First-principles data

| formula | space group | method | remark | enthalpy of mixing ΔH$_{mix}$ from the Immm end members HfZr$_{2}$N and TiZr$_{2}$N [meV per atom] |
|---|---|---|---|---|
| HfTiZr4N2 | C2/m | optB88-vdW | doubtful: it includes the strain energy of another functional's geometry | 9.867 |